{"formula": "Pb₂In₂S₃Po₂", "sg": "P3̄m1, #164", "xc": "r²SCAN+rVV10", "cell volume per atom [Å^3/atom]": 28}
{"formula": "Mn₂Ti₃GaS₈", "sg": "R3̄m, #166", "case": "lattice parameters set to Mn₂Cr₃GaS₈ values", "xc": "GGA-PBEsol", "bulk elastic modulus [GPa]": 90}
{"formula": "Rh7Co", "sg": "I4/mmm", "xc": "GGA-PBEsol", "a [Å]": 5.310, "c-axis length [Å]": 7.484, "mass density [g/cm^3]": 12.26, "average nearest-neighbor distance [Å]": 2.651}
{"formula": "RbCrSe₂O₈", "sg": "P3̄, #147", "case": "lattice parameters set to RbCrS₂O₈ values", "xc": "LDA+U", "net magnetization [Bohr magnetons per atom]": 0.2}
{"formula": "D022 TaPd3", "sg": "I4/mmm", "case": "at 20 GPa", "xc": "r²SCAN", "a [Å]": 3.809, "c-axis length [Å]": 7.822, "mass density [g/cm^3]": 14.64, "average nearest-neighbor distance [Å]": 2.693, "shortest bond length from Ta to its first coordination sphere [Å]": 2.693, "first-shell Ta bond distance (max.) [Å]": 2.730, "observed": "TaPd3 (TiAl3 type (DO22), I4/mmm) at ambient pressure: a = 3.89 Å"}
{"formula": "Ti₃Ru₅", "sg": "P4/mmm, #123", "xc": "vdW-DF-cx", "remark": "doubtful: it includes the strain energy of another functional's geometry", "formation energy from the elements [eV/atom]": -0.3}
{"formula": "Zr₄Ir₄Si₃Ge", "sg": "Pm, #6", "xc": "HSE", "formation energy from the elements [eV/atom]": -1.2}
{"formula": "Ba₃AlO₄F", "sg": "I4/mcm, #140", "case": "lattice parameters set to Sr₃AlO₄F values", "xc": "GGA-PBEsol", "m_e* [m0]": 0.67}
{"formula": "LaIrCoO₆", "sg": "P312, #149", "case": "at a pressure of 8 GPa", "xc": "GGA-PBEsol", "remark": "doubtful", "DOS near E_F (about ±0.2 eV) [states/eV per atom]": 0.504}
{"formula": "Xe", "sg": "P6₃/mmc, #194", "case": "at a pressure of 3 GPa", "xc": "EV93", "calculated band-gap energy [eV]": 7.5, "observed": "Xe (solid, Fm-3m) at ambient pressure: band gap 9.3 eV (55 K)"}
{"formula": "Hf₄C₂TeSe", "sg": "P6̄m2, #187", "xc": "r²SCAN+rVV10", "cell volume per atom [Å^3/atom]": 17}
{"formula": "H4Hg2N2BrCl", "sg": "Pmm2", "case": "-1.2% biaxial strain in the (001) plane", "xc": "HSE", "calculated E_g^dir [eV]": 3.709, "reciprocal of the direction-averaged inverse hole effective mass [m0]": 0.823, "E(ε) − E(0) [meV/atom]": 0.823, "mean in-plane stress σ_∥ (positive = tensile) [GPa]": -0.584}
{"formula": "TaAl₈", "sg": "I4/mmm, #139", "xc": "GGA-PBEsol", "mass density [g/cm^3]": 4.545, "average nearest-neighbor distance [Å]": 2.784, "a [Å]": 8.703, "c-axis length [Å]": 3.828, "mean distance between the tantalum site and the 12 closest atoms [Å]": 2.809}
{"formula": "Nb2CrAg", "sg": "P4/mmm", "xc": "GGA-PBEsol", "calculated band-gap energy [eV]": 0.0}
{"formula": "BeHg₃Te₄", "sg": "I4̄2m, #121", "xc": "HSE", "calculated band-gap energy [eV]": 0.8}
{"formula": "Ca2Rh3Pt", "sg": "R-3m", "case": "at 7.5 GPa", "xc": "GGA-PBEsol", "calculated band-gap energy [eV]": 0.0}